Formula & Space group & Case & Theory & Computed band gap Eg [eV] & measured \\
\hline
Sc3TiO6 & Ia-3 & - & r²SCAN+rVV10 & 0.98 & - \\
SnNa₂Se₃ & P2₁/c & - & HSE06 & 2.30 & - \\
CdSrSi₂P₄ & I-4 & - & HSE06 & 1.00 & - \\
scandium oxide (Sc₂O₃) & R-3c & start: r²SCAN & GW (G0W0@r²SCAN) & 6.81 & Sc2O3 (cubic, Ia-3): band gap 6.0 eV \\
lithium scandate (LiScO₂) & I4₁/amd & - & HSE06 & 5.82 & - \\
InBi₈Y₇Ca₈Se₃₂ & C2/m & - & HSEsol & 1.56 & - \\
HgBeS2 & I-42d & - & G0W0 with spin-orbit coupling & 2.78 & - \\
Lu2Sn2O7 & Fd-3m & - & r²SCANh & 4.38 & - \\
MgHgCd2Te4 & I-42m & - & HSE06 & 1.60 & - \\
NbSn₃Hf₁₂O₃₂ & P1 & - & HSE06 & 1.97 & - \\
RuCd3Zn4Sn8Sb16 & I-4 & - & r²SCAN+rVV10 & 0.00 & - \\
Zn₂SiSe₄ & I-42m & - & HSE06 & 3.22 & - \\
beta-Zn2V2O7 & C2/m & - & an optimally tuned hybrid with spin-orbit coupling & 3.91 & - \\
titanium orthosilicate (TiSiO₄) & F-43m & - & HSE06 & 5.88 & - \\
InSc₂C MAX phase & - & - & HSE06 & 0.00 & - \\
BiSb₃Te₃ & R3m & - & HSE06 & 0.00 & - \\